DFT results

* strontium phosphide in #122: r2SCAN+rVV10 11 component of the elastic stiffness tensor in Voigt notation 80.1 GPa, 12 component of the elastic stiffness tensor in Voigt notation 13.0 GPa, 13 component of the elastic stiffness tensor in Voigt notation 17.4 GPa, 33 component of the elastic stiffness tensor in Voigt notation 83.2 GPa, 44 component of the elastic stiffness tensor in Voigt notation 21.8 GPa, 66 component of the elastic stiffness tensor in Voigt notation 16.6 GPa
* Sn3Pd12Mo in #123: DFT-r2SCAN 11 component of the elastic stiffness tensor in Voigt notation 248 GPa, 12 component of the elastic stiffness tensor in Voigt notation 143 GPa, 13 component of the elastic stiffness tensor in Voigt notation 140 GPa, 33 component of the elastic stiffness tensor in Voigt notation 243 GPa, 44 component of the elastic stiffness tensor in Voigt notation 78.3 GPa, 66 component of the elastic stiffness tensor in Voigt notation 82.9 GPa
* CuYBaTe3 in #63: r2SCAN+rVV10 11 component of the elastic stiffness tensor in Voigt notation 86.7 GPa, 12 component of the elastic stiffness tensor in Voigt notation 30.8 GPa, 13 component of the elastic stiffness tensor in Voigt notation 17.3 GPa, 22 component of the elastic stiffness tensor in Voigt notation 58.8 GPa, 23 component of the elastic stiffness tensor in Voigt notation 26.4 GPa, 33 component of the elastic stiffness tensor in Voigt notation 85.8 GPa
* Pt2ScSi3 in #12: DFT-r2SCAN 44 component of the elastic stiffness tensor in Voigt notation 65.8 GPa, 55 component of the elastic stiffness tensor in Voigt notation 68.7 GPa, 66 component of the elastic stiffness tensor in Voigt notation 67.7 GPa, 15 component of the elastic stiffness tensor in Voigt notation 17.6 GPa, 25 component of the elastic stiffness tensor in Voigt notation -15.9 GPa, 35 component of the elastic stiffness tensor in Voigt notation -0.9 GPa
* In4AgCo2Ti4 in #10: DFT-r2SCAN 46 component of the elastic stiffness tensor in Voigt notation 0.0 GPa
* Ba4In6O13 in Iba2: DFT-r2SCAN 44 component of the elastic stiffness tensor in Voigt notation 51.3 GPa, 55 component of the elastic stiffness tensor in Voigt notation 45.9 GPa, 66 component of the elastic stiffness tensor in Voigt notation 54.0 GPa
* Cs2Te3 in #36: r2SCAN+rVV10 11 component of the elastic stiffness tensor in Voigt notation 24.6 GPa, 12 component of the elastic stiffness tensor in Voigt notation 10.9 GPa, 13 component of the elastic stiffness tensor in Voigt notation 7.8 GPa, 22 component of the elastic stiffness tensor in Voigt notation 22.8 GPa, 23 component of the elastic stiffness tensor in Voigt notation 8.3 GPa, 33 component of the elastic stiffness tensor in Voigt notation 22.2 GPa
* Ni4Pu in #12: DFT-r2SCAN 11 component of the elastic stiffness tensor in Voigt notation 242 GPa, 12 component of the elastic stiffness tensor in Voigt notation 116 GPa, 13 component of the elastic stiffness tensor in Voigt notation 103 GPa, 22 component of the elastic stiffness tensor in Voigt notation 228 GPa, 23 component of the elastic stiffness tensor in Voigt notation 96.1 GPa, 33 component of the elastic stiffness tensor in Voigt notation 275 GPa